Calculated properties

WC gives Pt5S in C2/m, no. 12 a ΔH_f of 0.1 eV per atom. LDA predicts that C3H10Cl2N2O4 in P-1, no. 2 (remark: doubtful: it includes the strain energy of another functional's geometry) has a ΔH_f of -0.4 eV per atom.